Computed values

YLaSb2 (11-20) (R-3m, #166), t_film = 9.0 Å; GGA-PBE; vacuum work function 3.75 eV
ordered Zr0.5Ti0.5N (100) (Pmmn, #59), t_film = 6.2 Å; revPBE; vacuum work function 2.60 eV
RuMoP (10-10) (P-62m, #189), t_film = 21.0 Å; r2SCAN+rVV10; vacuum work function 4.12 eV
Hf2TiCN2 (Imm2), (010) surface, 11.3 Å film; r²SCAN; vacuum work function 2.59 eV
L21 Ni2MnGe (110), t_film = 6.2 Å; LDA; vacuum work function 4.51 eV
WVCN (11-20) (R3m, #160), t_film = 9.0 Å; r2SCAN+rVV10; vacuum work function 4.48 eV
Al5Nb (10-10) (P6_322, #182), t_film = 4.3 Å; r²SCAN; vacuum work function 4.19 eV
PtZrGe2 (010) (Pmn2_1, #31), t_film = 6.2 Å; GGA-PBEsol; vacuum work function 3.95 eV
AlB2-type LuB2 (P6/mmm), (11-20) surface, 6.4 Å film; GGA-PBEsol; vacuum work function 3.59 eV
Al3Lu (0001) (P6_3/mmc, #194), t_film = 9.2 Å; r2SCAN+rVV10; vacuum work function 4.09 eV
Sn3Y (111) (Pm-3m, #221), t_film = 10.6 Å; LDA; vacuum work function 4.12 eV
η-Sn4Au (001) (Ccce, #68), t_film = 10.0 Å; GGA-PBE; vacuum work function 4.28 eV